{"formula": "BaRaSe2", "sg": "Pmmm, No. 47", "case": "m/n superlattice, m = 3, n = 3", "xc": "DFT-r2SCAN", "ε∞ (isotropic average)": 4.681, "zero-frequency electronic refractive index (directional average)": 2.163}
{"formula": "TlHCl", "sg": "I4/mmm, No. 139", "xc": "DFT-r2SCAN", "ε∞ (isotropic average)": 3.081, "zero-frequency electronic refractive index (directional average)": 1.755}
{"formula": "CuAl3P2Se2", "sg": "P-4m2, No. 115", "case": "-1% (001) biaxial strain", "xc": "DFT-r2SCAN", "remark": "doubtful", "ε∞ (isotropic average)": 7.156, "zero-frequency electronic refractive index (directional average)": 2.675}
{"formula": "cubic rubidium magnesium chloride", "xc": "AK13", "ε∞ (isotropic average)": 2.383, "zero-frequency electronic refractive index (directional average)": 1.544, "signed birefringence (nε − nω)": 0.000}